Simulation summary

A surface Mo atom (bonded to 10 Mo, and to O of the adsorbate; 0.2 Å above the adsorbate-free surface's top heavy atom; one of 2 alike) beside intact adsorbed Mo(CO)6 on bare Mo(110) surface (adsorbed at an areal density of 0.89/nm²) was studied in PBEsol ΔSCF on r2SCAN+rVV10 geometries (remark: its lab check passed, but had no case like this; partly dissociated, with a bond stretched by over 18%), where its Mo 3d5/2 core-level binding energy relative to EF (calibrated against one experimental peak) equals 227.80 eV and its Mo 3d5/2 binding energy shift relative to the substrate peak equals -0.10 eV. Within CCSD(T)//ωB97X-D3(BJ), the gas-phase dissociative electron attachment e⁻ + SbH2(vinyl) → SbH(vinyl)⁻ + H (remark: not checked against measurements) is found to have a thermodynamic energy threshold E_thr at 0 K of 1.39 eV. Bis(acetylacetonato)dioxomolybdenum adsorbed on amorphous TiO2 surface bearing 4.1 OH groups per nm² (lateral cell area: 1.46 nm²) was studied in r2SCAN+rVV10 (remark: not checked against measurements; a lower, reacted state exists; one patch of a glass that a learned potential made), where its energy change on adsorption of the intact molecule (negative if bound) equals -1.78 eV. Within r2SCAN+rVV10, an N dangling bond (backed by two Ga and one Al) near the interface of Si3N4 on the polar faces of Al0.25Ga0.75N (1.0 Å into the Al0.25Ga0.75N from interface 2, the N face, (000-1), of Al0.25Ga0.75N against Si3N4, total charge 0, reaction: N• + H2 → N-H + H) (remark: one path at one site in one model; the bonds that change differ from those named; the released atom ends up bonded, not free; an end point may not be fully relaxed; the path dips below its start; not checked against measurements) is found to have an IS energy referenced to the separated reactants, neutral dangling bond and gas-phase H2 of 0.39 eV. Within HSE06-D3(BJ)//r2SCAN+rVV10, the reaction CH3(g) + H* → CH4(g) (abstraction by a radical) at a surface Si atom on H-saturated 4H-SiC(0001) (0.98 nm² slab cell) (remark: r2SCAN+rVV10 missed its lab check on barriers) is found to have a ΔE‡ (from the adsorbed state) of 0.12 eV, an apparent barrier referenced to separated reactants of 0.00 eV, a reverse barrier height with respect to the products in their adsorbed state of 0.93 eV and an overall barrier height, largest energy difference between any state and a later, higher one, counting desorption of 0.13 eV. aqueous-phase OH⁻ attack cleaving the Ge–N linkage of the Ge(OH)3-NH2 cluster representing an oxidized germanium nitride surface (3 additional explicit water molecules, 1 M etchant, associative mechanism) was studied in PBE0-D3(BJ)/SMD//B3LYP-D4 (remark: this method missed its lab check), where its Gibbs free energy change for forming the third intermediate (adduct) from the isolated reactants at 25 °C equals -12.4 kJ mol⁻¹, its ΔG(isolated reactants → Ge–N cleavage TS4) at 25 °C equals -7.2 kJ mol⁻¹ and its ΔG of the product complex vs. separated reactants (25 °C) equals -28.5 kJ mol⁻¹. the reaction Al(MeCp)(CH3)* → Al(CH3)* + (MeCp)* on Al/Sc-terminated Al3Sc(111) was studied in RPBE//rev-vdW-DF2 (remark: the saddle has no imaginary mode on a rigid slab; the top lies below the separated reactants or products), where its forward barrier Ea,fwd, referenced to the adsorbed reactant equals -0.04 eV. orthorhombic LaTe3 (space group Cmcm, #63) (structure optimized with r2SCAN, axes chosen so that b > c > a) was studied in HSE06 + Boltzmann transport with a constant mean free path (remark: the same calculation in r2SCAN missed its lab check; without dispersion, so weakly bound layers or chains may lie too far apart; may not be converged; so anisotropic that a polycrystal's value can lie far from the mean; numerically unsure, as it hardly conducts in one direction), where its Hall carrier concentration nH at 295 K (from the magnitude of the mean RH) equals 1.57 ×10²² cm⁻³. An O atom (bonded to 4 In at 2.12 to 2.25 Å) in amorphous oxide of In and Ga in the atomic ratio 3:1 (pristine structure from quench run 3) was studied in r2SCAN (remark: such values missed their lab check; a learned potential made the glass; the sign means little, as η is near 1), where its ¹⁷O NMR quadrupolar coupling parameter C_Q equals -1.47 MHz and its quadrupolar asymmetry parameter ηQ equals 0.92. the second transition state in the aqueous cleavage of the Si-Ge bond of SiH-Ge at a corner of a ten-atom cage cut from silicon and capped with H, as on a (111) face, with Si elsewhere (a cluster model of SiGe) by OH⁻ (3 further explicit waters, etchant at 1 mol/L, direct path with no adduct; at this point: H transfer) was studied in B3LYP-D4/C-PCM, where its d(Si–Ge) for the bond to the leaving group equals 4.121 angstrom and its absolute value of the imaginary frequency equals 1429 cm⁻¹. Within scalar-relativistic r2SCAN, an isolated Cu⁰–Ba⁰ atom pair (in the lowest electronic state located) is found to have an energy of the second-lowest electron configuration found relative to the lowest at r = 0.45 Å of 0.67 eV, an energy of the second-lowest electron configuration found relative to the lowest at r = 0.5 Å of 0.33 eV, an energy of the second-lowest electron configuration found relative to the lowest at r = 0.6 Å of 0.29 eV, an energy of the second-lowest electron configuration found relative to the lowest at r = 0.7 Å of 0.04 eV, an energy of the second-lowest electron configuration found relative to the lowest at r = 0.8 Å of 0.06 eV and an energy of the second-lowest electron configuration found relative to the lowest at r = 0.9 Å of 0.63 eV. a ferroelectric Pca2_1 Hf0.5Zr0.5O2(001) film sandwiched between Mo(110) electrodes under short-circuit conditions (8 cation planes thick, ordered alloy, bcc Mo strained to fit the film, abrupt single-domain model, polarization counted from cubic fluorite, with W in place of all the outermost cations and 1 O added for each outermost cation at its top interface) was studied in PBEsol on r2SCAN+rVV10 geometries (remark: not checked against measurements), where its difference in average electron barrier height of the two interfaces (polarization up minus down) equals -0.29 eV and its energy asymmetry between the polar states, E(Pup) − E(P_down) equals -0.44 J/m². Within rev-vdW-DF2, CH2CCH* → CHCCH* + H* on the Al-terminated RuAl(100) surface (remark: this method missed its lab check) is found to have a forward barrier Ea,fwd, referenced to the adsorbed reactant of 1.48 eV. Within r2SCAN+rVV10, the reaction B-N + HF → B-F + H-N of one molecule with one B-N bond in amorphous Si28B24N54C8H10 cell representing SiBCN with 8 at.% H (at one 1.51 Å bond picked as typical, with the attacked B bonded to 2 N and 1 C, and the leaving N to 1 B and 2 Si at angles of 124° and 140° to the bond, before the molecule comes) (remark: the glass is a bond-switching model) is found to have a Bader charge on the attacked B atom of 2.16 e and a q_Bader(leaving N) of -2.26 e. the dissociation of adsorbed COOH into adsorbed CO2 and H on Rh(211) was studied in rev-vdW-DF2, where its O–H distance in the transition state, breaking bond equals 1.43 angstrom, its magnitude of the TS imaginary frequency with the slab atoms held fixed equals 1157 cm⁻¹, its net Bader charge of the adsorbate at the transition state equals -0.42 e and its ZPE correction to the forward barrier equals -0.24 eV. Within LAK on r2SCAN geometries, an O atom (bonded to 2 Ga and 1 Zn; 3.84 Å from the defect) at interstitial H (charge -1; as H on metal; nearest metals Zn at 1.7 Å, Zn at 1.9 Å, In at 2.2 Å, Zn at 2.7 Å and Ga at 3.5 Å) in amorphous In-Ga-Zn oxide (In:Ga:Zn = 1:1:2) (remark: such values missed their lab check; a learned potential made the glass; usually not the lowest form at this charge) is found to have a ¹⁷O NMR quadrupolar coupling parameter C_Q of 5.49 MHz.